| compound | system | theory | remark | result |
|---|---|---|---|---|
| an isolated pair of neutral S and Au atoms | lowest electronic state found, classical scattering by the repulsive part of the potential, by centre-of-mass energy | scalar-relativistic r2SCAN | not checked against measurements | momentum-transport cross section for collisions at 100 eV 4.07 Å²; momentum-transport cross section for collisions at 300 eV 2.60 Å²; momentum-transport cross section for collisions at 1000 eV 1.42 Å²; momentum-transport cross section for collisions at 3000 eV 0.722 Å² |
| an isolated pair of neutral H and K atoms | lowest electronic state found, relative to the separate atoms | scalar-relativistic PBE0 | not checked against measurements | V(r = 0.05 Å) 3925.0 eV; V(r = 0.07 Å) 2515.9 eV; V(r = 0.1 Å) 1507.7 eV; V(r = 0.125 Å) 1068.3 eV; V(r = 0.15 Å) 796.6 eV; V(r = 0.2 Å) 493.6 eV |